We ran N12 on LaAuSb [P6_3mc] (remark: doubtful: it relaxed to a cell whose proportions differ from the given one's by over 8%) and found that its calculated bandgap is 0.00 eV. We ran LDA (VWN) on NbF4 [I4/mmm] and found that its density of states within about 0.4 eV of the Fermi energy is 0.630 states/eV per atom. We ran DFT (r2SCAN) on Ti4CuGa [I422] (remark: doubtful) and found that its phonon-limited in-plane resistivity ρab at room temperature is 195.3 μΩ-cm, its phonon contribution to the c-axis resistivity at room temperature is 75.41 μΩ-cm, its electron-phonon coupling constant λ is 0.968 and its electronic MFP λe (T = 300 K) is 1.282 nm. When Hf2AgGa [Fm-3m] is calculated with PET-MAD-S 1.6 (machine-learned potential), the volume is 18.8 Å³/atom.